{"formula": "Ag₂Au₅Al", "sg": "Pbam", "xc": "DFT-r2SCAN", "unscreened plasma energy of free electrons [eV]": 6.58, "least unscreened plasma energy over polarisations [eV]": 6.01, "plasmonic quality −ε1/ε2 at 633 nm": 1.5, "sunlight absorbed by an opaque piece [%]": 21, "daylight through a 10 nm film [%]": 37, "width of hyperbolic range [eV]": 0.00}
{"formula": "Ge₂O₃(SO₄)", "sg": "Pmn2₁", "xc": "DFT-HSE06", "theoretical band gap [eV]": 5.4}
{"formula": "Ca2Cu3O5", "sg": "Immm", "xc": "DFT-r2SCAN", "net magnetic moment [μB per atom]": 0.0}
{"formula": "InSbS₄", "sg": "Imma", "xc": "DFT-r2SCAN", "mean electron effective mass [electron masses]": 0.51}
{"formula": "LaRhSi", "sg": "P2₁/c", "xc": "DFT-r2SCAN", "volume [Å³ per atom]": 21}
{"formula": "VWO₄", "sg": "Pna2₁", "xc": "r2SCAN+U", "gap slope with pressure [meV/GPa]": -17.5, "theoretical gap slope with log volume [eV]": 4.08, "log moment slope with log volume": 0.07, "hydrostatic bulk modulus [GPa]": 232}
{"formula": "Sc5Mg2Co2", "sg": "Cmce", "xc": "DFT-r2SCAN", "nearest neighbours (Co–Co) [Å]": 2.15, "nearest neighbours (Sc–Co) [Å]": 2.60, "nearest neighbours (Sc–Mg) [Å]": 3.17}
{"formula": "Ca₈Pt₃Au₂", "sg": "Cmmm", "xc": "DFT-r2SCAN", "permittivity at 633 nm (ε1)": -8.7, "permittivity at 633 nm (ε2)": 9.0}
{"formula": "Ca2PdZn4Ga3", "sg": "P-4m2", "xc": "DFT-r2SCAN", "theoretical band gap [eV]": 0.0}
{"formula": "CaGaGe", "sg": "P6₃/mmc", "xc": "DFT-r2SCAN", "remark": "metallic, and in good metals electrons carry most of the heat", "electronic thermal conductivity by Wiedemann Franz at 300 K [W/(m K)]": 6.6, "bulk over shear modulus": 1.41, "longitudinal sound speed [km/s]": 4.83, "transverse sound speed [km/s]": 2.91, "mean sound speed [km/s]": 3.22, "Debye temperature [K]": 341, "minimum lattice thermal conductivity [W/(m K)]": 0.75}
{"formula": "CoTiV₄O₁₂", "sg": "C2", "xc": "DFT-HSE06", "sizes of the largest moments within atomic spheres (Co) [μB]": 2.62, "sizes of the largest moments within atomic spheres (V) [μB]": 0.70}
{"formula": "MgRh₄Ge₆", "sg": "I4̄2m", "xc": "DFT-r2SCAN", "unscreened plasma energy of free electrons [eV]": 2.96, "least unscreened plasma energy over polarisations [eV]": 1.80, "lowest plasmon [eV]": 18.98, "sunlight absorbed by an opaque piece [%]": 52, "daylight through a 10 nm film [%]": 23, "width of hyperbolic range [eV]": 0.00}
{"formula": "CaZnSi₃O₈", "sg": "P1̄", "xc": "DFT-r2SCAN", "elastic constant (C11) [GPa]": 167, "elastic constant (C12) [GPa]": 53.2, "elastic constant (C13) [GPa]": 49.2, "elastic constant (C22) [GPa]": 116, "elastic constant (C23) [GPa]": 50.4, "elastic constant (C33) [GPa]": 198}
{"formula": "CaMgIn", "sg": "P6₃/mmc", "xc": "DFT-r2SCAN", "plasma frequency [eV]": 4.74, "rms Fermi velocity [×10⁵ m/s]": 7.35, "resistivity times mean free path [×10⁻¹⁶ Ω m²]": 16.7, "lowest plasma frequency [eV]": 3.68, "highest plasma frequency [eV]": 6.36, "resistivity times mean free path along best axis [×10⁻¹⁶ Ω m²]": 9.86}
{"formula": "Ag₂Cr₂O₇", "sg": "P1̄", "xc": "DFT-r2SCAN", "mean Bader basin volume (Ag) [Å³]": 17.4, "mean Bader basin volume (Cr) [Å³]": 7.3, "mean Bader basin volume (O) [Å³]": 14.5}
{"formula": "RbCuAl(PO4)2", "sg": "P21/c", "xc": "DFT-r2SCAN", "net magnetic moment [μB per atom]": 0.0}
{"formula": "C₁₀H₁₀N₁₂NiO₂", "sg": "P2₁/c", "xc": "r2SCAN+rVV10", "mean Bader basin volume (Ni) [Å³]": 9.0, "mean Bader basin volume (C) [Å³]": 8.8, "mean Bader basin volume (O) [Å³]": 17.3, "mean Bader basin volume (N) [Å³]": 13.4, "mean Bader basin volume (H) [Å³]": 4.2}
{"formula": "Ti₃Pd₂Al₃", "sg": "Immm", "xc": "DFT-r2SCAN", "mean Bader basin volume (Ti) [Å³]": 12.1, "mean Bader basin volume (Pd) [Å³]": 20.5, "mean Bader basin volume (Al) [Å³]": 15.7}
{"formula": "Y₂CoAuC", "sg": "P4/mmm", "xc": "DFT-r2SCAN", "states at the Fermi level [per eV per atom]": 0.41}
{"formula": "LiMn2I6", "sg": "P-31m", "xc": "r2SCAN+U+rVV10", "magnetisation [T]": 0.35, "spin polarisation at Fermi level [%]": 100}
{"formula": "AgCrHfS4", "sg": "P2/m", "xc": "DFT-r2SCAN", "bulk modulus [GPa]": 60}
{"formula": "Pa₂Br₅", "sg": "P2₁/m", "xc": "r2SCAN+rVV10 shifted to the HSE06 gap", "refractive index at long wavelengths": 2.92, "electronic permittivity": 8.54, "refractive index at 589 nm": 2.43, "birefringence at long wavelengths": 0.990, "birefringence at 589 nm": 1.537, "onset of direct absorption at 1 per μm [eV]": 1.21}
{"formula": "TiNi₂Pt₉", "sg": "P4/mmm", "xc": "r2SCAN + SOC", "orbital moments (spins along c, Ti) [μB]": 0.005, "orbital moments (spins along c, Ni) [μB]": 0.024, "orbital moments (spins along a, Ti) [μB]": 0.005, "orbital moments (spins along a, Ni) [μB]": 0.032}
{"formula": "PaUO₄", "sg": "I4₁/amd", "xc": "r2SCAN+U", "electron mass (in the ab plane) [m_e]": 2.3, "electron mass (along c) [m_e]": 4.4}
{"formula": "Sr₅Sb₃O", "sg": "I4/mcm", "xc": "r2SCAN+rVV10", "net magnetic moment [μB per atom]": 0.0}
{"formula": "C₄H₉NO₃", "sg": "P2₁2₁2₁", "xc": "r2SCAN+rVV10", "mean electron effective mass [electron masses]": 16.00}
{"formula": "Zr2FeRh", "sg": "P4/mmm", "xc": "DFT-r2SCAN", "net magnetic moment [μB per atom]": 0.0}
{"formula": "MnPa2S6", "sg": "Pnnm", "xc": "r2SCAN+rVV10", "field gradient Vzz (Mn) [×10²¹ V/m²]": -1.52, "field gradient's asymmetry (Mn)": 0.16, "quadrupole coupling size (Mn) [MHz]": 12.1, "highest NQR line (Mn) [MHz]": 3.61}
{"formula": "BaAgN", "sg": "C2/m", "xc": "r2SCAN+rVV10", "unscreened plasma energy of free electrons [eV]": 2.92, "least unscreened plasma energy over polarisations [eV]": 1.93, "lowest plasmon [eV]": 7.46, "sunlight absorbed by an opaque piece [%]": 52, "daylight through a 10 nm film [%]": 44, "width of hyperbolic range [eV]": 0.00}
{"formula": "SmCuTeS", "sg": "Pbca", "xc": "DFT-r2SCAN", "field gradient Vzz (S) [×10²¹ V/m²]": 2.45, "field gradient's asymmetry (S)": 0.94, "quadrupole coupling size (S) [MHz]": 4.12, "highest NQR line (S) [MHz]": 2.34}
{"formula": "beta′-Gd₂Mo₃O₁₂", "xc": "DFT-HSE06", "theoretical least direct gap [eV]": 5.11}
{"formula": "Li₃Sr₂NbN₄", "sg": "Pnnm", "xc": "DFT-r2SCAN", "electrons per atom (filled shells, Nb 4d)": 3.2, "band centre from the valence band top (filled shells, Nb 4d) [eV]": -2.51, "electrons per atom (filled shells, N 2p)": 4.5, "band centre from the valence band top (filled shells, N 2p) [eV]": -1.50}